crystal; symmetry; system; method; remark; ¹¹⁵In HFC tensor principal value closest to zero [MHz]; principal ¹¹⁵In hyperfine coupling constant of intermediate magnitude [MHz]; A(¹¹⁵In) principal value (largest in magnitude) [MHz]
bixbyite In2O3; Ia-3, No. 206; In-site Ag (AgIn), charge -1, spin 1/2, on the In site with 6 O at a mean 2.19 Å, about C2 symmetry, nucleus: In with 6 O at 2.13 to 2.25 Å, 3.43 Å from the atom with the most spin, mean of 2 alike; HSE06; the isotropic part lacks core polarization; -19.6; -20.3; -20.6
ZB InP; -; vacancy–H complex (V_In–H_i), charge -1, spin 1/2, about Cs symmetry, nucleus: In with 4 P at 2.54 to 2.57 Å, 2.56 Å from the atom with the most spin, mean of 2 alike; HSE06; the isotropic part lacks core polarization; -95.0; -99.9; -105